We ran scalar-relativistic LDA on the Cs + La system (two neutral atoms in free space) (lowest state found, referenced to the free atoms) (remark: not checked against measurements) and found that its pair potential V(r) at r = 2.4 Å is 1.532 eV, its pair potential V(r) at r = 2.6 Å is 0.148 eV, its pair potential V(r) at r = 2.8 Å is -0.457 eV, its pair potential V(r) at r = 3 Å is -0.707 eV and its pair potential V(r) at r = 3.25 Å is -0.836 eV.
When an isolated pair of neutral Sr and Ir atoms (lowest electronic state found, relative to the separate atoms) is calculated with scalar-relativistic ωB97M-V (remark: not checked against measurements; lacks spin-orbit coupling, which matters here), the pair potential V(r) at r = 1.8 Å is 2.316 eV, the pair potential V(r) at r = 2 Å is -0.381 eV and the pair potential V(r) at r = 2.2 Å is -1.510 eV.
We ran scalar-relativistic LDA on the Zn + Ru system (two neutral atoms in free space) (lowest state found, referenced to the free atoms) (remark: not checked against measurements) and found that its pair potential V(r) at r = 2.2 Å is -1.184 eV and its pair potential V(r) at r = 2.4 Å is -1.166 eV.
We ran scalar-relativistic Hartree-Fock on the Zr + Re system (two neutral atoms in free space) (lowest state found, referenced to the free atoms) (remark: not checked against measurements; lacks spin-orbit coupling, which matters here) and found that its pair potential V(r) at r = 1.8 Å is 5.036 eV and its pair potential V(r) at r = 2 Å is 2.292 eV.
We ran scalar-relativistic LDA on an isolated pair of neutral C and Tc atoms (lowest electronic state found, relative to the separate atoms) (remark: not checked against measurements) and found that its pair potential V(r) at r = 0.45 Å is 724.0 eV, its pair potential V(r) at r = 0.5 Å is 534.9 eV, its pair potential V(r) at r = 0.6 Å is 303.8 eV, its pair potential V(r) at r = 0.7 Å is 173.3 eV, its pair potential V(r) at r = 0.8 Å is 97.08 eV and its pair potential V(r) at r = 0.9 Å is 51.84 eV.
We ran scalar-relativistic CCSD(T) on the Mn + Sr system (two neutral atoms in free space) (lowest state found, referenced to the free atoms) (remark: not checked against measurements) and found that its pair potential V(r) at r = 0.8 Å is 308.1 eV, its pair potential V(r) at r = 0.9 Å is 183.8 eV, its pair potential V(r) at r = 1 Å is 114.7 eV, its pair potential V(r) at r = 1.1 Å is 72.55 eV, its pair potential V(r) at r = 1.2 Å is 46.83 eV and its pair potential V(r) at r = 1.3 Å is 30.69 eV.
We ran scalar-relativistic LDA on an isolated pair of neutral Cl and Ti atoms (lowest electronic state found, relative to the separate atoms) (remark: not checked against measurements) and found that its pair potential V(r) at r = 1.1 Å is 45.39 eV, its pair potential V(r) at r = 1.2 Å is 28.84 eV, its pair potential V(r) at r = 1.3 Å is 17.11 eV, its pair potential V(r) at r = 1.4 Å is 9.170 eV, its pair potential V(r) at r = 1.5 Å is 3.760 eV and its pair potential V(r) at r = 1.6 Å is 0.122 eV.
We ran scalar-relativistic MP2 on the Zr + Pt system (two neutral atoms in free space) (lowest state found, referenced to the free atoms) (remark: not checked against measurements; lacks spin-orbit coupling, which matters here; far from CCSD(T), as second order isn't enough) and found that its pair potential V(r) at r = 1.6 Å is 7.014 eV, its pair potential V(r) at r = 1.8 Å is -2.360 eV and its pair potential V(r) at r = 2 Å is -5.679 eV.
We ran scalar-relativistic ωB97M-V on the Cr + Xe system (two neutral atoms in free space) (lowest state found, referenced to the free atoms) (remark: not checked against measurements) and found that its pair potential V(r) at r = 0.3 Å is 8155.6 eV, its pair potential V(r) at r = 0.35 Å is 5519.3 eV, its pair potential V(r) at r = 0.4 Å is 3888.9 eV, its pair potential V(r) at r = 0.45 Å is 2815.1 eV, its pair potential V(r) at r = 0.5 Å is 2045.4 eV and its pair potential V(r) at r = 0.6 Å is 1110.5 eV.
We ran scalar-relativistic Hartree-Fock on an isolated pair of neutral Li and As atoms (lowest electronic state found, relative to the separate atoms) (remark: not checked against measurements) and found that its pair potential V(r) at r = 1.4 Å is 6.801 eV, its pair potential V(r) at r = 1.5 Å is 4.688 eV, its pair potential V(r) at r = 1.6 Å is 3.147 eV, its pair potential V(r) at r = 1.8 Å is 1.271 eV and its pair potential V(r) at r = 2 Å is 0.079 eV.
When the Li + W system (two neutral atoms in free space) (lowest state found, referenced to the free atoms) is calculated with scalar-relativistic PBE0 (remark: not checked against measurements; lacks spin-orbit coupling, which matters here), the pair potential V(r) at r = 2.2 Å is -0.812 eV.
We ran scalar-relativistic r2SCAN on the Be + Rb system (two neutral atoms in free space) (lowest state found, referenced to the free atoms) (remark: not checked against measurements) and found that its pair potential V(r) at r = 2.4 Å is 0.783 eV, its pair potential V(r) at r = 2.6 Å is 0.394 eV, its pair potential V(r) at r = 2.8 Å is 0.082 eV and its pair potential V(r) at r = 3 Å is -0.159 eV.
We ran scalar-relativistic LDA on the I + Os system (two neutral atoms in free space) (lowest state found, referenced to the free atoms) (remark: not checked against measurements) and found that its pair potential V(r) at r = 0.4 Å is 8592.3 eV, its pair potential V(r) at r = 0.45 Å is 5962.4 eV, its pair potential V(r) at r = 0.5 Å is 4283.4 eV, its pair potential V(r) at r = 0.6 Å is 2370.9 eV, its pair potential V(r) at r = 0.7 Å is 1363.4 eV and its pair potential V(r) at r = 0.8 Å is 807.2 eV.
When an isolated pair of neutral Ar and Rb atoms (lowest electronic state found, relative to the separate atoms) is calculated with scalar-relativistic PBE0 (remark: not checked against measurements), the pair potential V(r) at r = 1.8 Å is 10.55 eV, the pair potential V(r) at r = 2 Å is 5.495 eV, the pair potential V(r) at r = 2.2 Å is 2.812 eV, the pair potential V(r) at r = 2.4 Å is 1.427 eV, the pair potential V(r) at r = 2.6 Å is 0.727 eV and the pair potential V(r) at r = 2.8 Å is 0.380 eV.
We ran scalar-relativistic r2SCAN on an isolated pair of neutral Ar and Lu atoms (lowest electronic state found, relative to the separate atoms) (remark: not checked against measurements) and found that its pair potential V(r) at r = 1.3 Å is 42.58 eV, its pair potential V(r) at r = 1.4 Å is 29.53 eV, its pair potential V(r) at r = 1.5 Å is 20.57 eV, its pair potential V(r) at r = 1.6 Å is 14.34 eV, its pair potential V(r) at r = 1.8 Å is 6.941 eV and its pair potential V(r) at r = 2 Å is 3.386 eV.
We ran scalar-relativistic ωB97M-V on the Ti + I system (two neutral atoms in free space) (lowest state found, referenced to the free atoms) (remark: not checked against measurements) and found that its pair potential V(r) at r = 2 Å is 0.549 eV, its pair potential V(r) at r = 2.2 Å is -1.704 eV and its pair potential V(r) at r = 2.4 Å is -2.748 eV.
When the Be + Ba system (two neutral atoms in free space) (lowest state found, referenced to the free atoms) is calculated with scalar-relativistic Hartree-Fock (remark: not checked against measurements), the pair potential V(r) at r = 2.6 Å is 0.628 eV.
When an isolated pair of neutral Hf and Pt atoms (lowest electronic state found, relative to the separate atoms) is calculated with scalar-relativistic r2SCAN (remark: not checked against measurements; lacks spin-orbit coupling, which matters here), the pair potential V(r) at r = 1.1 Å is 169.8 eV, the pair potential V(r) at r = 1.2 Å is 103.0 eV, the pair potential V(r) at r = 1.3 Å is 61.95 eV, the pair potential V(r) at r = 1.4 Å is 36.33 eV, the pair potential V(r) at r = 1.5 Å is 20.01 eV and the pair potential V(r) at r = 1.6 Å is 9.686 eV.
We ran scalar-relativistic PBE0 on the Xe + Ir system (two neutral atoms in free space) (lowest state found, referenced to the free atoms) (remark: not checked against measurements) and found that its pair potential V(r) at r = 0.9 Å is 528.2 eV, its pair potential V(r) at r = 1 Å is 335.6 eV and its pair potential V(r) at r = 1.1 Å is 214.7 eV.
We ran scalar-relativistic CCSD(T) on the Cu + Pt system (two neutral atoms in free space) (lowest state found, referenced to the free atoms) (remark: not checked against measurements; lacks spin-orbit coupling, which matters here) and found that its pair potential V(r) at r = 1 Å is 163.5 eV, its pair potential V(r) at r = 1.1 Å is 101.2 eV, its pair potential V(r) at r = 1.2 Å is 62.87 eV, its pair potential V(r) at r = 1.5 Å is 13.69 eV, its pair potential V(r) at r = 1.6 Å is 7.404 eV and its pair potential V(r) at r = 1.8 Å is 0.872 eV.
When the Sc + Y system (two neutral atoms in free space) (lowest state found, referenced to the free atoms) is calculated with scalar-relativistic PBE0 (remark: not checked against measurements), the pair potential V(r) at r = 1.2 Å is 55.62 eV, the pair potential V(r) at r = 1.3 Å is 36.74 eV, the pair potential V(r) at r = 1.4 Å is 24.18 eV, the pair potential V(r) at r = 1.5 Å is 15.73 eV, the pair potential V(r) at r = 1.6 Å is 10.10 eV and the pair potential V(r) at r = 1.8 Å is 3.451 eV.
We ran scalar-relativistic r2SCAN on an isolated pair of neutral V and Ta atoms (lowest electronic state found, relative to the separate atoms) (remark: not checked against measurements; r2SCAN's free V atom has a configuration that isn't the lowest in CCSD(T); lacks spin-orbit coupling, which matters here) and found that its pair potential V(r) at r = 1.6 Å is 0.923 eV, its pair potential V(r) at r = 1.8 Å is -2.171 eV and its pair potential V(r) at r = 2 Å is -2.652 eV.
When an isolated pair of neutral Fe and Ag atoms (lowest electronic state found, relative to the separate atoms) is calculated with scalar-relativistic MP2 (remark: not checked against measurements), the pair potential V(r) at r = 1.3 Å is 33.73 eV, the pair potential V(r) at r = 1.5 Å is 14.35 eV, the pair potential V(r) at r = 1.6 Å is 8.926 eV and the pair potential V(r) at r = 1.8 Å is 2.769 eV.
We ran scalar-relativistic CCSD(T) on the O + Sr system (two neutral atoms in free space) (lowest state found, referenced to the free atoms) (remark: not checked against measurements) and found that its pair potential V(r) at r = 0.45 Å is 868.7 eV, its pair potential V(r) at r = 0.5 Å is 647.2 eV, its pair potential V(r) at r = 0.6 Å is 377.5 eV, its pair potential V(r) at r = 0.7 Å is 222.0 eV, its pair potential V(r) at r = 0.8 Å is 128.7 eV and its pair potential V(r) at r = 0.9 Å is 74.29 eV.
We ran scalar-relativistic Hartree-Fock on an isolated pair of neutral W and Ir atoms (lowest electronic state found, relative to the separate atoms) (remark: not checked against measurements; lacks spin-orbit coupling, which matters here) and found that its pair potential V(r) at r = 1.8 Å is 5.339 eV and its pair potential V(r) at r = 2 Å is 2.320 eV.
When the Co + Hf system (two neutral atoms in free space) (lowest state found, referenced to the free atoms) is calculated with scalar-relativistic r2SCAN (remark: not checked against measurements; r2SCAN's free Co atom has a configuration that isn't the lowest in CCSD(T); lacks spin-orbit coupling, which matters here), the pair potential V(r) at r = 1 Å is 121.3 eV, the pair potential V(r) at r = 1.1 Å is 70.03 eV, the pair potential V(r) at r = 1.2 Å is 39.48 eV, the pair potential V(r) at r = 1.3 Å is 21.21 eV, the pair potential V(r) at r = 1.4 Å is 10.26 eV and the pair potential V(r) at r = 1.5 Å is 3.911 eV.
We ran scalar-relativistic PBE0 on the Cl + Sb system (two neutral atoms in free space) (lowest state found, referenced to the free atoms) (remark: not checked against measurements) and found that its pair potential V(r) at r = 2 Å is -1.858 eV and its pair potential V(r) at r = 2.2 Å is -3.039 eV.
When the Fe + Ge system (two neutral atoms in free space) (lowest state found, referenced to the free atoms) is calculated with scalar-relativistic LDA (remark: not checked against measurements), the pair potential V(r) at r = 0.25 Å is 8723.1 eV, the pair potential V(r) at r = 0.3 Å is 5670.9 eV, the pair potential V(r) at r = 0.35 Å is 3896.8 eV, the pair potential V(r) at r = 0.4 Å is 2633.4 eV, the pair potential V(r) at r = 0.45 Å is 1815.2 eV and the pair potential V(r) at r = 0.5 Å is 1289.0 eV.
We ran scalar-relativistic Hartree-Fock on the Zn + Cs system (two neutral atoms in free space) (lowest state found, referenced to the free atoms) (remark: not checked against measurements) and found that its pair potential V(r) at r = 2.2 Å is 4.568 eV, its pair potential V(r) at r = 2.4 Å is 3.033 eV, its pair potential V(r) at r = 2.6 Å is 2.071 eV, its pair potential V(r) at r = 2.8 Å is 1.393 eV, its pair potential V(r) at r = 3 Å is 0.917 eV and its pair potential V(r) at r = 3.25 Å is 0.540 eV.
We ran scalar-relativistic MP2 on the Li + F system (two neutral atoms in free space) (lowest state found, referenced to the free atoms) (remark: not checked against measurements) and found that its pair potential V(r) at r = 0.9 Å is 8.205 eV, its pair potential V(r) at r = 1 Å is 1.937 eV, its pair potential V(r) at r = 1.1 Å is -1.833 eV and its pair potential V(r) at r = 1.2 Å is -4.031 eV.
We ran scalar-relativistic CCSD(T) on an isolated pair of neutral Ag and Hf atoms (lowest electronic state found, relative to the separate atoms) (remark: not checked against measurements; lacks spin-orbit coupling, which matters here) and found that its pair potential V(r) at r = 1.8 Å is 6.122 eV, its pair potential V(r) at r = 2 Å is 1.838 eV, its pair potential V(r) at r = 2.2 Å is -0.135 eV and its pair potential V(r) at r = 2.4 Å is -1.017 eV.
We ran scalar-relativistic PBE0 on the Se + Hf system (two neutral atoms in free space) (lowest state found, referenced to the free atoms) (remark: not checked against measurements) and found that its pair potential V(r) at r = 0.8 Å is 494.0 eV and its pair potential V(r) at r = 0.9 Å is 304.4 eV.